1. amorphous SiO2 with a methylated surface, used as a model of SiOCH, having 2.8 Si-CH3 and 1.4 OH per square nanometer, reaction HCOOH → CH2O2(CH3)* (in which the surface's Si-C bond parts, with what it took from the surface in brackets), cell footprint 1.45 nm²: r2SCAN+rVV10 (remark: one patch of a glass that a learned potential made; the slab may have a lower form) length of the new O-Si bond in the product 1.62 Å, length of the new C-C bond in the product 1.50 Å